* NaYTl₂Cl₆ (space group R-3): PBEsol C13 11.77 GPa, C33 18.58 GPa, C44 6.89 GPa, Poisson's ratio ν_H in the Hill approximation 0.344, longitudinal wave speed c_L in a polycrystal 2.397 km s⁻¹, transverse elastic wave velocity in the polycrystal 1.168 km s⁻¹
* Hf₂CrIn (space group P4/mmm): PBEsol C13 111.0 GPa, C33 142.9 GPa, C44 66.13 GPa, Poisson's ratio ν_H in the Hill approximation 0.320, longitudinal wave speed c_L in a polycrystal 4.129 km s⁻¹, transverse elastic wave velocity in the polycrystal 2.125 km s⁻¹
* Co3AuSn2 (space group P-3m1): PBEsol C13 101.7 GPa, C33 273.4 GPa, C44 46.48 GPa, maximum spin magnetic moment on a single atom 0.825 μ_B, Poisson's ratio ν_H in the Hill approximation 0.351, longitudinal wave speed c_L in a polycrystal 4.481 km s⁻¹
* Mo₃VSe₇Te (space group P3m1): rVV10 C13 14.40 GPa, C33 53.87 GPa, C44 12.90 GPa, maximum spin magnetic moment on a single atom 0.922 μ_B, Poisson's ratio ν_H in the Hill approximation 0.251
* Ir₂Co₅ (space group R-3m): PBEsol C13 122.9 GPa, C33 458.5 GPa, C44 116.7 GPa, maximum spin magnetic moment on a single atom 1.756 μ_B, Poisson's ratio ν_H in the Hill approximation 0.269, longitudinal wave speed c_L in a polycrystal 5.705 km s⁻¹
* TaMoN (space group R3m): PBEsol C13 248.1 GPa, C33 463.2 GPa, C44 72.17 GPa, Poisson's ratio ν_H in the Hill approximation 0.373, longitudinal wave speed c_L in a polycrystal 5.661 km s⁻¹, transverse elastic wave velocity in the polycrystal 2.548 km s⁻¹
* SrAu₂Cu (space group R-3m): PBEsol C13 37.14 GPa, C33 84.12 GPa, C44 22.26 GPa, Poisson's ratio ν_H in the Hill approximation 0.309, longitudinal wave speed c_L in a polycrystal 3.165 km s⁻¹, transverse elastic wave velocity in the polycrystal 1.665 km s⁻¹
* CaMgAu2 (space group P4/mmm): PBEsol C13 59.08 GPa, C33 115.5 GPa, C44 35.31 GPa, Poisson's ratio ν_H in the Hill approximation 0.321, longitudinal wave speed c_L in a polycrystal 3.428 km s⁻¹, transverse elastic wave velocity in the polycrystal 1.761 km s⁻¹
* HgP₂ (space group P4₃2₁2): PBEsol C13 50.82 GPa, C33 114.2 GPa, C44 36.41 GPa, Poisson's ratio ν_H in the Hill approximation 0.289, longitudinal wave speed c_L in a polycrystal 4.132 km s⁻¹, transverse elastic wave velocity in the polycrystal 2.250 km s⁻¹
* Y2SSeH2 (space group P-3m1): PBEsol C13 43.81 GPa, C33 179.1 GPa, C44 74.33 GPa, Poisson's ratio ν_H in the Hill approximation 0.191, longitudinal wave speed c_L in a polycrystal 6.026 km s⁻¹, transverse elastic wave velocity in the polycrystal 3.723 km s⁻¹
* Li2Ba2SbBi (space group P-6m2): PBEsol C13 19.92 GPa, C33 42.43 GPa, C44 26.80 GPa, Poisson's ratio ν_H in the Hill approximation 0.195, longitudinal wave speed c_L in a polycrystal 3.410 km s⁻¹, transverse elastic wave velocity in the polycrystal 2.100 km s⁻¹
* Ta₂MoGa (space group P4/mmm): PBEsol C13 155.3 GPa, C33 321.1 GPa, C44 106.7 GPa, Poisson's ratio ν_H in the Hill approximation 0.314, longitudinal wave speed c_L in a polycrystal 4.939 km s⁻¹, transverse elastic wave velocity in the polycrystal 2.572 km s⁻¹
* Fe₆Co₂PtNi (space group P4mm): PBEsol C13 190.1 GPa, C33 258.6 GPa, C44 135.2 GPa, maximum spin magnetic moment on a single atom 2.889 μ_B, Poisson's ratio ν_H in the Hill approximation 0.320
* YPdAuAg (space group I-4m2): PBEsol C13 107.3 GPa, C33 183.1 GPa, C44 57.41 GPa, Poisson's ratio ν_H in the Hill approximation 0.353, longitudinal wave speed c_L in a polycrystal 3.928 km s⁻¹, transverse elastic wave velocity in the polycrystal 1.872 km s⁻¹
* InAl₄Sb₅ (space group I-4m2): PBEsol C13 39.03 GPa, C33 75.55 GPa, C44 34.52 GPa, Poisson's ratio ν_H in the Hill approximation 0.276, empirically predicted hardness H_V 4.092 GPa, longitudinal wave speed c_L in a polycrystal 4.377 km s⁻¹
* Cs₂ZnSnTe₄ (space group I-42m): PBEsol C13 7.41 GPa, C33 49.66 GPa, C44 7.46 GPa, Poisson's ratio ν_H in the Hill approximation 0.282, longitudinal wave speed c_L in a polycrystal 2.328 km s⁻¹, transverse elastic wave velocity in the polycrystal 1.282 km s⁻¹
* MnIr4 (space group I4/m): PBEsol (remark: not the ground state) C13 208.6 GPa, C33 496.0 GPa, C44 256.9 GPa, maximum spin magnetic moment on a single atom 2.052 μ_B, Poisson's ratio ν_H in the Hill approximation 0.223, longitudinal wave speed c_L in a polycrystal 5.386 km s⁻¹
* CaMgSbI (space group R-3m): rVV10 C13 13.01 GPa, C33 33.12 GPa, C44 10.61 GPa, Poisson's ratio ν_H in the Hill approximation 0.269
* Mn₄CoAl₅ (space group P4/mmm): PBEsol C13 119.2 GPa, C33 171.6 GPa, C44 140.1 GPa, maximum spin magnetic moment on a single atom 2.261 μ_B, Poisson's ratio ν_H in the Hill approximation 0.239, longitudinal wave speed c_L in a polycrystal 7.114 km s⁻¹
* Ta₂AuAl (space group P4/mmm): PBEsol C13 148.6 GPa, C33 263.7 GPa, C44 121.6 GPa, Poisson's ratio ν_H in the Hill approximation 0.320, longitudinal wave speed c_L in a polycrystal 4.484 km s⁻¹, transverse elastic wave velocity in the polycrystal 2.308 km s⁻¹
* Pt4NiAg (space group P4/mmm): PBEsol C13 194.7 GPa, C33 283.6 GPa, C44 89.82 GPa, maximum spin magnetic moment on a single atom 0.730 μ_B, Poisson's ratio ν_H in the Hill approximation 0.352, longitudinal wave speed c_L in a polycrystal 4.341 km s⁻¹
* IrNiO₄ (space group I4₁md): PBEsol C13 186.3 GPa, C33 319.4 GPa, C44 98.65 GPa, maximum spin magnetic moment on a single atom 0.543 μ_B, Poisson's ratio ν_H in the Hill approximation 0.404, longitudinal wave speed c_L in a polycrystal 5.798 km s⁻¹
* PtPd2Au (space group C2/m): PBEsol (remark: doubtful: it relaxed to a cell whose proportions differ from the given one's by over 8%) C13 161.4 GPa, C33 315.7 GPa, C44 44.51 GPa, Poisson's ratio ν_H in the Hill approximation 0.383, longitudinal wave speed c_L in a polycrystal 4.200 km s⁻¹, transverse elastic wave velocity in the polycrystal 1.832 km s⁻¹
* FeIr₃Rh₁₂ (space group P4/mmm): PBEsol C13 209.8 GPa, C33 473.0 GPa, C44 214.3 GPa, maximum spin magnetic moment on a single atom 2.874 μ_B, Poisson's ratio ν_H in the Hill approximation 0.255